DFT results

amorphous InGaZnO4, O atom (neighbours Ga at 1.91 Å (which has 4 O), Ga at 2.01 Å (4 O), Zn at 2.07 Å (5 O), In at 2.16 Å (5 O); 2.56 Å from the defect) at an O vacancy holding one H (charge +1; as H on metal; the missing O was bonded to 3 In and 1 Ga; nearest metals Ga at 1.9 Å, In at 2.2 Å, In at 2.4 Å, In at 2.6 Å and Ga at 3.6 Å) / LAK ΔSCF on r2SCAN geometries (remark: not checked against measurements; a learned potential made the glass; without the cell's charged background, about 0.2 eV higher per unit of positive charge) / ΔBE(O 1s) relative to the O mean in the defect-free film: 0.85 eV